Simulation summary

Task: estimate the GGA-PBE result for NbW2CN2 (P3m1) (at 8 GPa).
Answer: theoretical band gap 0.00 eV